{"compound": "tetragonal LiAlTa2WO10", "space_group": "P-42_1m, tetragonal", "method": "r²SCAN", "ρ_calc [g/cm3]": 7.52, "formation energy with respect to competing phases [meV atom⁻¹]": 20, "cohesive energy (E_coh) [eV atom⁻¹]": 6.70}
{"compound": "Li2MnFeO4", "space_group": "Imma", "method": "r2SCAN+U", "ρ_calc [g/cm3]": 4.28, "formation energy with respect to competing phases [meV atom⁻¹]": 43}
{"compound": "BiCu24As7S32", "space_group": "Cm", "method": "r2SCANh", "ρ_calc [g/cm3]": 4.65, "formation energy with respect to competing phases [meV atom⁻¹]": 14}
{"compound": "rhombohedral Sr4GeO6", "space_group": "R-3c, rhombohedral", "method": "r²SCAN", "ρ_calc [g/cm3]": 5.39, "formation energy with respect to competing phases [meV atom⁻¹]": 91, "cohesive energy (E_coh) [eV atom⁻¹]": 5.29}
{"compound": "TiS5", "space_group": "Cmcm", "method": "r2SCAN+D4", "ρ_calc [g/cm3]": 2.82, "formation energy with respect to competing phases [meV atom⁻¹]": 105, "N(E_F) [per eV per atom]": 0.00}
{"compound": "hexagonal SrLa2Ni9In6", "space_group": "P6/mmm, hexagonal", "method": "r²SCAN", "ρ_calc [g/cm3]": 8.06, "formation energy with respect to competing phases [meV atom⁻¹]": 70, "cohesive energy (E_coh) [eV atom⁻¹]": 3.94, "N(E_F) [per eV per atom]": 0.56}
{"compound": "tetragonal Nb3Ru", "space_group": "P4/mmm, tetragonal", "method": "r²SCAN", "ρ_calc [g/cm3]": 9.39, "formation energy with respect to competing phases [meV atom⁻¹]": 32, "cohesive energy (E_coh) [eV atom⁻¹]": 6.61, "N(E_F) [per eV per atom]": 0.64}
{"compound": "rhombohedral Cs2InIrTe2Se2", "space_group": "R-3m, rhombohedral", "method": "r2SCAN+rVV10", "ρ_calc [g/cm3]": 6.75, "formation energy with respect to competing phases [meV atom⁻¹]": 102, "cohesive energy (E_coh) [eV atom⁻¹]": 3.59}
{"compound": "La2PtSi2", "space_group": "C2/m", "method": "r²SCAN", "ρ_calc [g/cm3]": 7.40, "formation energy with respect to competing phases [meV atom⁻¹]": 16, "cohesive energy (E_coh) [eV atom⁻¹]": 5.64, "N(E_F) [per eV per atom]": 0.44}
{"compound": "orthorhombic CaCuGa", "space_group": "Pnma, orthorhombic", "method": "GGA-PBEsol", "ρ_calc [g/cm3]": 5.09, "formation energy with respect to competing phases [meV atom⁻¹]": -7, "N(E_F) [per eV per atom]": 0.43}
{"compound": "tetragonal Ho5Si2B8", "space_group": "P4/mbm, tetragonal", "method": "r²SCAN", "ρ_calc [g/cm3]": 7.73, "formation energy with respect to competing phases [meV atom⁻¹]": -24, "N(E_F) [per eV per atom]": 0.27}
{"compound": "orthorhombic MgVRuIr", "space_group": "Pmma, orthorhombic", "method": "r²SCAN", "ρ_calc [g/cm3]": 10.85, "cohesive energy (E_coh) [eV atom⁻¹]": 5.39, "N(E_F) [per eV per atom]": 0.216}
{"compound": "rhombohedral Zr3AsS4", "space_group": "R-3m, rhombohedral", "method": "r²SCAN", "ρ_calc [g/cm3]": 4.28, "formation energy with respect to competing phases [meV atom⁻¹]": 50, "cohesive energy (E_coh) [eV atom⁻¹]": 5.62, "N(E_F) [per eV per atom]": 0.26}
{"compound": "orthorhombic Ba6Hf5TiO18", "space_group": "Amm2, orthorhombic", "method": "r²SCAN", "ρ_calc [g/cm3]": 7.91, "formation energy with respect to competing phases [meV atom⁻¹]": 1, "cohesive energy (E_coh) [eV atom⁻¹]": 6.94}
{"compound": "tetragonal RhPb2", "space_group": "I4/mcm, tetragonal", "method": "r²SCAN", "ρ_calc [g/cm3]": 12.93, "formation energy with respect to competing phases [meV atom⁻¹]": 13, "cohesive energy (E_coh) [eV atom⁻¹]": 3.80, "N(E_F) [per eV per atom]": 0.49}
{"compound": "triclinic Fe7AlB6", "space_group": "P-1, triclinic", "method": "r²SCAN", "ρ_calc [g/cm3]": 6.52, "formation energy with respect to competing phases [meV atom⁻¹]": 5, "cohesive energy (E_coh) [eV atom⁻¹]": 5.52, "N(E_F) [per eV per atom]": 0.35}
{"compound": "La3PdGa", "space_group": "Cmmm", "method": "r²SCAN", "ρ_calc [g/cm3]": 6.89, "formation energy with respect to competing phases [meV atom⁻¹]": 59, "cohesive energy (E_coh) [eV atom⁻¹]": 4.33, "N(E_F) [per eV per atom]": 1.26}
{"compound": "Li3CuHgZnSnSiS8", "space_group": "P1", "method": "r²SCAN", "ρ_calc [g/cm3]": 3.80, "formation energy with respect to competing phases [meV atom⁻¹]": 12, "cohesive energy (E_coh) [eV atom⁻¹]": 3.52}
{"compound": "NaZr6Co2Ni2As7", "space_group": "P-6m2", "method": "r²SCAN", "ρ_calc [g/cm3]": 6.62, "cohesive energy (E_coh) [eV atom⁻¹]": 5.03, "N(E_F) [per eV per atom]": 0.303}
{"compound": "orthorhombic KBa5SiAsO2", "space_group": "Pmc2_1, orthorhombic", "method": "r2SCAN+rVV10", "ρ_calc [g/cm3]": 4.84, "formation energy with respect to competing phases [meV atom⁻¹]": 43, "cohesive energy (E_coh) [eV atom⁻¹]": 4.15}
{"compound": "monoclinic HgSCl", "space_group": "C2/m, monoclinic", "method": "r2SCAN+rVV10", "ρ_calc [g/cm3]": 6.47, "cohesive energy (E_coh) [eV atom⁻¹]": 2.15}
{"compound": "hexagonal HfTi2Nb2C4As", "space_group": "P6_3/mmc, hexagonal", "method": "GGA-PBEsol", "ρ_calc [g/cm3]": 8.09, "formation energy with respect to competing phases [meV atom⁻¹]": -8, "N(E_F) [per eV per atom]": 0.43}
{"compound": "Ti3Si", "space_group": "P63/mmc", "method": "r²SCAN", "ρ_calc [g/cm3]": 4.61, "formation energy with respect to competing phases [meV atom⁻¹]": 59, "cohesive energy (E_coh) [eV atom⁻¹]": 5.14, "N(E_F) [per eV per atom]": 0.82}
{"compound": "NiInRh2O6", "space_group": "R3", "method": "r²SCAN", "ρ_calc [g/cm3]": 7.28, "formation energy with respect to competing phases [meV atom⁻¹]": 63, "cohesive energy (E_coh) [eV atom⁻¹]": 4.64, "N(E_F) [per eV per atom]": 0.46}
{"compound": "rhombohedral NaTaO3 (sodium metatantalate)", "space_group": "R-3, rhombohedral", "method": "r²SCAN", "ρ_calc [g/cm3]": 6.54, "formation energy with respect to competing phases [meV atom⁻¹]": 29, "cohesive energy (E_coh) [eV atom⁻¹]": 6.36, "experiment": "NaTaO3 (perovskite type, Pnma): density 7.119 g/cm³ (X-ray cell volume)"}
{"compound": "triclinic CsSi3BP4", "space_group": "P1, triclinic", "method": "vdW-DF-cx", "ρ_calc [g/cm3]": 2.82, "formation energy with respect to competing phases [meV atom⁻¹]": 40}
{"compound": "RbTl3Cr2V2Cl10F2", "space_group": "P1", "method": "r²SCAN", "ρ_calc [g/cm3]": 4.37, "formation energy with respect to competing phases [meV atom⁻¹]": 28, "cohesive energy (E_coh) [eV atom⁻¹]": 3.62}
{"compound": "rhombohedral YZrCu2As3", "space_group": "R3m, rhombohedral", "method": "r²SCAN", "ρ_calc [g/cm3]": 6.60, "formation energy with respect to competing phases [meV atom⁻¹]": 11, "cohesive energy (E_coh) [eV atom⁻¹]": 4.66, "N(E_F) [per eV per atom]": 0.15}
{"compound": "monoclinic Na3AuGa4Si8O24", "space_group": "P2, monoclinic", "method": "r²SCAN", "ρ_calc [g/cm3]": 4.51, "formation energy with respect to competing phases [meV atom⁻¹]": 54, "cohesive energy (E_coh) [eV atom⁻¹]": 5.64}
{"compound": "cubic spinel zinc indate", "method": "r²SCAN", "ρ_calc [g/cm3]": 6.71, "formation energy with respect to competing phases [meV atom⁻¹]": 33, "cohesive energy (E_coh) [eV atom⁻¹]": 4.28}
{"compound": "cubic Ti8Co15Si8", "space_group": "F-43m, cubic", "method": "r²SCAN", "ρ_calc [g/cm3]": 6.75, "formation energy with respect to competing phases [meV atom⁻¹]": 16, "cohesive energy (E_coh) [eV atom⁻¹]": 5.36, "N(E_F) [per eV per atom]": 0.29}
{"compound": "AlB2-type hafnium diboride", "method": "r²SCAN", "ρ_calc [g/cm3]": 11.21, "formation energy with respect to competing phases [meV atom⁻¹]": -271, "cohesive energy (E_coh) [eV atom⁻¹]": 7.32, "N(E_F) [per eV per atom]": 0.09, "experiment": "density 11.19 g/cm³ (hexagonal, theoretical density), cohesive energy 494 kcal/mol (derived from formation enthalpy at 298 K)"}